tetragonal Cs2RbMn2Br7 (No. 139)
functional: r²SCAN+U+rVV10
mean Cs Bader volume: 38.7 Å3
mean Rb Bader volume: 29.0 Å3
mean Mn Bader volume: 12.1 Å3
mean Br Bader volume: 37.7 Å3

triclinic Sb(CH3)(N3)2 (No. 2)
functional: r²SCAN+rVV10
conduction-band effective mass: 3.00 m₀

C10H8MnN14 (P-1)
functional: r²SCAN+rVV10
largest sphere-integrated spin magnetisation: 4.12 μ_B

rhombohedral Y3Rh2Ir7 (No. 166)
functional: DFT-r2SCAN
Y-4d N(EF) per eV per Y atom: 0.32
Rh-4d N(EF) per eV per Rh atom: 0.96
Ir-5d N(EF) per eV per Ir atom: 0.99

BaAuSn2As (Cmcm)
functional: r²SCAN+rVV10
mean Ba Bader volume: 28.0 Å3
mean Au Bader volume: 29.7 Å3
mean Sn Bader volume: 25.5 Å3
mean As Bader volume: 33.1 Å3

monoclinic KLiMg2Br6 (No. 15)
functional: r²SCAN with spin–orbit coupling
valence-band spin splitting: 0.00 meV
valence-band spin-splitting strength αv: 0.00 eV Å
magnitude of the conduction-band spin splitting: 0.00 meV
spin-splitting parameter α of the conduction band: 0.00 eV Å

CdTiO3 (Pmc21)
functional: DFT-r2SCAN
bulk modulus −V(∂P/∂V): 175 GPa
observed: CdTiO3 (perovskite, Pnma): bulk modulus 212 GPa (isotropic aggregate)

BaHf15O31 (P1)
functional: r²SCAN with spin–orbit coupling
valence-band spin splitting: 0.00 meV
magnitude of the conduction-band spin splitting: 37 meV

tetragonal Y2FeIr4Si3 (No. 115)
functional: DFT-r2SCAN
Y-4d N(EF) per eV per Y atom: 0.64
Fe-3d N(EF) per eV per Fe atom: 0.43
Ir-5d N(EF) per eV per Ir atom: 0.26
Si-3p N(EF) per eV per Si atom: 0.33

orthorhombic ZrW5Mo6 (No. 71)
functional: DFT-r2SCAN
mean Bader effective charge QB of Zr: 1.24 e
mean Bader effective charge QB of W: -0.14 e
mean Bader effective charge QB of Mo: -0.09 e

K2CdZr(C2O4)4·8H2O (I-4)
functional: r²SCAN+rVV10
hull distance: 36 meV/atom
cohesive energy Ec: 4.78 eV/atom
crystal density: 2.38 g/cc

NiSe2Br (C2/m)
functional: r²SCAN+rVV10
small-sphere absorption in water over the 400–700 nm range: 22 μm²/μm³
small-sphere absorption in water over the 700–1350 nm range: 4.7 μm²/μm³